ilmenite-type VCuO3 (space group R-3, No. 148) was studied in Meep, on r2SCAN+U with the gap of HSE06, where its extinction ratio of the wire grid at 248 nm equals 38.1 dB and its pass-axis transmittance of the wire grid at 248 nm equals 44 %.
MoU5 (space group P6mm, No. 183) was studied in r2SCAN+rVV10 (remark: the magnetic order is undecided), where its site magnetic moment (max.) equals 0.65 μB, its saturation magnetic polarisation Js equals 0.04 T, its magnitude of the spin polarization at the Fermi level equals 6 % and its energy of the lowest non-ferromagnetic order relative to the ferromagnetic state equals 2.1 meV per magnetic atom.
Os4Re3Mo (space group P-6m2, No. 187) was studied in r2SCAN meta-GGA, where its V/N equals 14.4 A^3/atom.
Al9BeBO16 (space group R3m, No. 160) was studied in r2SCAN meta-GGA, where its net magnetization equals 0.00 Bohr magnetons per atom.